Calculated properties

BEEF-vdW run on PdAuAl2 (space group Pmn21) finished: density of states within about 0.4 eV of the Fermi level = 0.261 states/eV per atom
HSE06 hybrid DFT run on scandium indium selenide (Sc3In2Se6) (space group C2/m, No. 12) finished: density of states within about 0.4 eV of the Fermi level = 0.228 states/eV per atom
BLYP run on titanium ruthenium silicide (TiRuSi) (space group Pnma, No. 62), Nb dopant on a Ti site (Nb_Ti), substituted fraction x = 1/8 finished: density of states within about 0.4 eV of the Fermi level = 0.620 states/eV per atom
HSE12s run on Au-Ag-In compound Au9AgIn2 (space group P4/mmm, No. 123) finished: density of states within about 0.4 eV of the Fermi level = 0.257 states/eV per atom
r2SCAN+SOC run on Ti-Ta-W-Al compound TiTaWAl (space group F-43m, No. 216) finished: density of states within about 0.4 eV of the Fermi level = 0.548 states/eV per atom
HSE06 hybrid DFT run on calcium platinum nickel nitride (Ca2PtNiN) (space group P4/mmm, No. 123) finished: density of states within about 0.4 eV of the Fermi level = 0.290 states/eV per atom
DFT (PBEsol) run on La8 Sb5 Si1 (space group I-4, No. 82), neutral vacancy on the La sublattice (V_La) (9-fold site), simulation box of 28 atoms finished: density of states within about 0.4 eV of the Fermi level = 0.788 states/eV per atom
DFT (PBEsol) run on Ca-Ni-Ga compound CaNi4Ga8 (space group C2/m, No. 12), Cd dopant on a Ga site (Cd_Ga) (site 3 of 4), substituted fraction x = 1/16 finished: density of states within about 0.4 eV of the Fermi level = 0.387 states/eV per atom
DFT-LDA run on B2 VRu (space group Pm-3m, No. 221), Bi dopant on a Ru site (Bi_Ru), substituted fraction x = 1/16 finished: density of states within about 0.4 eV of the Fermi level = 1.530 states/eV per atom
HSE06 hybrid DFT run on Mg-In-Ga compound Mg2In9Ga (space group P4/mmm, No. 123), Sn dopant on an In site (Sn_In) (site 1 of 4), 5.56% Sn substitution finished: density of states within about 0.4 eV of the Fermi level = 0.390 states/eV per atom
r2SCAN meta-GGA run on Sc-Pd-Ag compound Sc3Pd2Ag (space group P4/mmm, No. 123) finished: density of states within about 0.4 eV of the Fermi level = 0.687 states/eV per atom
r2SCAN meta-GGA run on Y7Pt2Se2 (space group Imm2), neutral Pt vacancy, 33-atom cell finished: density of states within about 0.4 eV of the Fermi level = 0.809 states/eV per atom